Simulation summary

At the r²SCAN + SOC level, NiZrP2 (No. 129) (structure optimized with r2SCAN) shows a product ρλ of resistivity and mean free path (constant mean free path, along a) of 15.3 ×10⁻¹⁶ Ω m², a product ρλ of resistivity and mean free path (constant mean free path, along c) of 55.9 ×10⁻¹⁶ Ω m² and a product ρλ of resistivity and mean free path (constant mean free path, from the conductivity's mean over directions) of 20.2 ×10⁻¹⁶ Ω m².